Calculated properties

formula	symmetry	case	method	remark	result
niobium gallium carbide MAX phase	-	(11-20) face, 6.2-Å-thick slab	r2SCAN	doubtful	electronic DOS in a window of about ±0.2 eV centered on the Fermi energy 0.569 states/eV per atom
La4BBrCl4	#12	(010) face, 8.2-Å-thick slab	PET-MAD-S 1.6 (machine-learned potential)	-	surface energy per unit area 0.7 J m-2